DFT results

* Ge6Sn3SiC6 [Pm]: DFT-PBEsol energy of mixing from Ge3Si2C3 and Ge3Sn2C3 in the Fmm2 structure 7.957 meV/atom